Simulation summary

- free-standing (111) slab of polar orthorhombic (Pca21) Hf0.5Zr0.5O2 with 6 cation layers, polar axis c, Hf and Zr in alternate planes, with 1 × (OH⁻ added on the positive face and H⁺ added on the negative face), doped with 2 La for Hf and 1 O vacancy per 45 Å² cell, dopants in the outermost cation layer at the polarization's negative face: r2SCAN on r2SCAN+rVV10 geometries (remark: not checked against measurements) energy of solution of lanthanum from hexagonal La2O3, forming monoclinic HfO2 -0.725 eV per La
- a free-standing (-111) film of 6 cation layers cut from monoclinic (P21/c) ZrO2, 2×1 cell, bare, doped with 2 La for Zr and 1 O vacancy per 89 Å² cell, dopants in the second cation layer: one-shot HSE06 on r2SCAN+rVV10 orbitals and geometries (remark: not checked against measurements) energy of solution of lanthanum from hexagonal La2O3, forming monoclinic ZrO2 0.744 eV per La